At the r2SCAN level, monoclinic MgCr$_3$Fe$_2$O$_8$ in Cm shows a largest spin moment on one atom of 4.080 μB.
At the PBEsol level, tetragonal Mn$_2$FePd$_9$ in P4/mmm shows a largest spin moment on one atom of 3.892 μB.
According to HSE06, a freestanding sheet of CoPd$_5$I$_2$ has a largest spin moment on one atom of 2.611 μB.
At the PBE+U level, rhombohedral Na$_2$HfCr$_3$O$_8$ in R-3m shows a largest spin moment on one atom of 2.810 μB.